GaN, Ag_{Ga} center; r2SCAN; nearest-neighbor Ag-N distance (charge state +1): 2.12 Å; Δr(Ag) from the lattice site, q = +1: 0.02 Å; nearest-neighbor Ag-N distance (charge state 0): 2.15 Å; Δr(Ag) from the lattice site, q = 0: 0.04 Å; nearest-neighbor Ag-N distance (charge state -1): 2.14 Å; Δr(Ag) from the lattice site, q = -1: 0.06 Å